## tetragonal PdRhAs (P4/nmm, no. 129), uniaxially strained by +0.8% along [100]
PET-OMat-S (machine-learned potential) results
volume: 15.9 Å³/atom

## monoclinic PdAu5Ag4 (P2/m, no. 10)
BEEF-vdW results
near-Fermi-level density of states (DOS, window half-width ≈ 0.2 eV): 0.302 states/eV per atom